cyclo[CH2CH2CH2CH2CHCH] adsorbed on Si/Ti-terminated Ti5Si3(0001)
functional: detailed balance with unit sticking on rev-vdW-DF2
remark: this method missed its lab check on binding energies; the program warned about an electronic state
log10 k_des(200 °C) in s⁻¹: -1.7
log10 k_des(300 °C) in s⁻¹: 1.8
log10 k_des(400 °C) in s⁻¹: 4.2

Ir(cod)Cp adsorbed on Ir(100), cod: 1,5-cyclooctadiene
functional: detailed balance with unit sticking on r2SCAN+rVV10//rev-vdW-DF2
remark: the same calculation in rev-vdW-DF2 missed its lab check on binding energies
log10 k_des(200 °C) in s⁻¹: -5.7
log10 k_des(300 °C) in s⁻¹: -1.7
log10 k_des(400 °C) in s⁻¹: 1.1